Calculated properties

When MnTh₃Sb₄N₂ (P4/nmm) is calculated with r2SCAN, the ΔHf is -1.22 eV/atom.
When Mo₂WTe₆ (Cm) is calculated with r2SCAN+D4, the ΔHf is -0.23 eV/atom.
When VSr₂O₃Cl (P4/nmm) is calculated with r2SCAN, the ΔHf is -2.92 eV/atom.
We ran r2SCAN on Pt₃Ni₄V₂Ti (Cm) and found that its calculated density is 12.51 g/cm3, its cohesion energy is 5.47 eV/atom and its electronic DOS g(EF) is 0.541 per eV per atom.